DFT results

crystal	space group	case	functional	result	observed
rock-salt zinc monoxide	-	$\mathrm{Cu_{Zn}}$, 1 in every 16 substituted	HSE	calculated width of the largest electronic gap close to E$_F$ 2.404 eV; calculated occupied-unoccupied gap 2.404 eV; net μ$_{spin}$ per cell 1 μ_B; maximum local spin moment 0.728 μ_B	undoped ZnO (phase not stated): band gap = 3.37 eV (direct, bulk, approximate)
TlInPb$_2$I$_6$ (thallium indium lead iodide)	Amm2	-	AM05	mean atomic volume 41.2 Å³ per atom	-